Calculated properties

Formula & Case & Functional & Remark & Length of the new O-Si bond in the product [Å] & Length of the new C-C bond in the product [Å] \\
\hline
methyl-terminated amorphous SiO$_2$ with residual OH (2.8 Si-CH$_3$ and 1.4 OH per nm²), a model of SiOCH & reaction acetone → C3H6O(CH3)* (in which the surface's Si-C bond parts, with what it took from the surface in brackets), 1.45 nm² cell & r²SCAN+rVV10 & one patch of a glass that a learned potential made; the slab may have a lower form & 1.60 & 1.52 \\